Crystal & Symmetry & System & Functional & Remark & Result & lab value \\
\hline
Rb2FeH4 & #139 & - & PBEsol+SOC & - & density of states within about 0.4 eV of the Fermi level 0.766 states/eV per atom; largest spin moment on one atom 2.021 μB; largest orbital moment on one atom, in size 0.204 μB & - \\
CrB-type SrGe & Cmcm & (001) surface, 14.5 Å film & r2SCAN & - & mean distance to the nearest neighbour 2.917 Å; distance between the film's outermost nuclei 13.07 Å; shortest distance between two atoms 2.521 Å & - \\
InSbO3 & #148 & 2D slab, 2 layers thick & HSE06+D3(BJ) & - & ionization potential 6.22 eV & - \\
Fe5Co3Pd2(101) slab & #123 & 10.8 Å thick film & HSE06 & doubtful: it includes the strain energy of another functional's geometry & surface energy 2.16 J/m² & - \\
PbBi2S4 & R-3m & sheet, 1 layer & rVV10 & - & cleavage energy 0.37 J/m² & - \\
hcp metallic silver & - & Nb at a substitutional site, with 6.25% niobium & HSE06 & - & density of states within about 0.4 eV of the Fermi level 0.307 states/eV per atom & - \\
AlBN2 & P-4m2 & (100) surface, 4.2 Å film & LAK & doubtful: it includes the strain energy of another functional's geometry & surface energy 2.41 J/m² & - \\
Mg2Ga & #194 & - & PBEsol & - & formation energy -0.06 eV per atom & Mg2Ga (P-62c): formation enthalpy -35.1 kJ/mol (referred to solid Mg and solid Ga) \\
NbSn2S6 & #148 & - & HSE06+D3(BJ) & doubtful: it includes the strain energy of another functional's geometry & formation energy -0.72 eV per atom & - \\
ε-indium(II) selenide & - & substitutional Rh on the In site (site 2 of 2), substitution level 1/16 & r²SCAN+D3(BJ) & doubtful & substitution energy 2.36 eV & - \\
LaAu2GaSn & #129 & - & r2SCAN & - & formation energy -0.73 eV per atom & - \\
ScZrN2(11-20) slab & #166 & 9.6 Å thick film & HSE06 & doubtful: it includes the strain energy of another functional's geometry & surface energy 3.04 J/m² & - \\
Sb4As2TeSe3 & Cm & - & vdW-DF2 & - & density of states within about 0.4 eV of the Fermi level 0.119 states/eV per atom & - \\
FeCo2Ni2 & R-3m & (10-11) surface, 4.2 Å film & PBEsol & - & density of states within about 0.2 eV of the Fermi level 1.125 states/eV per atom; spin polarisation near the Fermi level -71.81 %; largest spin moment on one atom 2.732 μB & - \\
InSb2O4Br & #123 & - & r2SCAN & - & median energy of the optical transitions 5.987 eV & - \\
BaBiAgSSe2 & #63 & - & r2SCAN & - & density 6.617 g/cm³; mean distance to the nearest neighbour 2.766 Å; lattice constant a 4.318 Å; lattice constant b 13.99 Å; lattice constant c 10.71 Å; mean distance from Ag to its 4 nearest neighbours 2.635 Å & - \\
Ti3Se & Cmcm & (010) surface, 9.4 Å film & MACE-MPA-0 (machine-learned potential) & - & surface energy 1.53 J/m² & - \\
Ca6MgGa & #139 & neutral Ca self-interstitial, 32-atom cell, chemical potentials of the pure elements & BEEF-vdW & doubtful: it includes the strain energy of another functional's geometry & formation energy 1.19 eV & - \\
Pt4PdNi5 & P4/mmm & (110) surface, 7.6 Å film & PBEsol & - & density of states within about 0.2 eV of the Fermi level 1.641 states/eV per atom; spin polarisation near the Fermi level -52.90 %; largest spin moment on one atom 0.788 μB & - \\
ordered Ba0.5Ca0.5(110) slab & #129 & 9.9 Å thick film & HISS & - & calculated band gap 0.00 eV & - \\
ordered PtS0.5Se1.5 & #156 & neutral interstitial H, supercell of 24 atoms & MS2 & - & density of states within about 0.4 eV of the Fermi level 0.176 states/eV per atom & - \\
Ca3CrN3 & #63 & neutral vacant N site (site 2 of 2), supercell of 28 atoms & HSE06 & - & density of states within about 0.4 eV of the Fermi level 0.044 states/eV per atom; spin polarisation near the Fermi level -76.91 %; net spin moment of the cell 5 μB & - \\
V4Co3Pd3 & #6 & - & PET-OMat-S (machine-learned potential) & - & volume 13.1 Å³ per atom & - \\
ordered HfTe0.25Se0.75 & #5 & - & N12-SX & - & calculated band gap 0.00 eV & - \\